{"compound": "a-In-Zn-O (cation ratio In:Zn = 1:2)", "system": "O atom (bonded to 3 In; 3.61 Å from the defect) at an O vacancy holding one H (charge +1; as H on metal; the missing O was bonded to 2 In and 2 Zn; nearest metals Zn at 2.0 Å, In at 2.1 Å, Zn at 2.1 Å, In at 2.5 Å and Zn at 2.9 Å)", "method": "r²SCAN", "remark": "not checked against measurements; a learned potential made the glass; without the cell's charged background, about 0.2 eV higher per unit of positive charge; with the core hole its sign may differ", "ΔEB(O 1s, initial state) with respect to the pristine-film O average [eV]": -0.47, "initial-state O 1s core-level binding energy shift relative to the same atom in the defect-free structure [eV]": 0.01}